First-principles data

Ge diffusion along the (10$\bar{1}$1)[1$\bar{2}$10] symmetric tilt grain boundary in hcp Ru
functional: DFT-r2SCAN
remark: this method missed its lab check
segregation energy from the Ru lattice interior, most stable bulk site as reference (negative = stable segregation): -0.71 eV